Calculated properties

BiScWO6 (P-31c) by r2SCAN -> energy above hull 41 meV/atom, cohesive energy 5.97 eV/atom, density 7.41 g/cm³, formation energy with spin-orbit coupling -2.418 eV/atom